Simulation summary

compound & symmetry & case & method & remark & result \\
\hline
sellaite (MgF2) & - & (001) surface, thickness t = 13.8 Å & LDA & - & surface formation energy 1.39 J/m2 \\
Ce4 Cu4 O4 S1 Te3 & I4mm & - & SOGGA & doubtful: it includes the strain energy of another functional's geometry & mixing enthalpy with respect to P4/nmm CeCuOTe and P4/nmm CeCuOS 9.187 meV/atom \\
HfTaSi & P4/nmm & (100) surface, 7.6 Å film & rev-vdW-DF2 & - & work function Φ 4.39 eV \\
Ag2TeI6 & R-3 & - & r²SCAN+rVV10 & - & directionally averaged hole effective mass (harmonic mean) 0.781 m_e \\
O12 Sc6 Te1 & R-3 & (11-20) surface, thickness t = 9.2 Å & N12-SX & - & theoretical VBM–CBM gap 4.66 eV \\
Fe2 O7 P2 & - & (010) film, approximately 12 Å thick, with Cr on the outermost Fe sites & HSE06 & - & magnetization M 0.73 μ_B/atom \\
A15 Nb3Sn & Pm-3n & - & GAM & - & DOS near E_F (about ±0.4 eV) 1.172 states/eV per atom \\
P2 Ru1 Sc6 & P-62m & (10-10) surface, thickness t = 18.5 Å & r2SCAN & - & average nearest-neighbor distance 2.707 Å; geometric slab thickness excluding atomic radii 17.12 Å; minimum nearest-neighbour distance 2.596 Å \\
Al1 In2 La6 & P-62m & (10-10) surface, thickness t = 14.6 Å & PBEsol & - & DOS near E_F (about ±0.2 eV) 1.517 states/eV per atom \\
B1 N2 Ti4 & Cmcm & - & HSE06 & - & DOS near E_F (about ±0.4 eV) 0.296 states/eV per atom \\
Al1 Cu1 Mg2 Se4 & I-42m & Fe_Mg, 1 in every 8 substituted & r2SCAN & - & total spin moment m_s of the cell 4 μB; largest atomic spin magnetic moment 3.419 μB \\
Hf5TeSe7 & Cm & - & PBEsol & - & formation energy -1.24 eV/atom \\